Formula; Symmetry; System; Theory; Result
(001) Co2Ir surface; C2/m; d_slab = 11.6 Å; r2SCAN meta-GGA; magnetization M 1.54 μ_B/atom
Cr2HfSi4Ti3; Amm2; -; SevenNet-0 (machine-learned potential); ΔH_f -0.69 eV per atom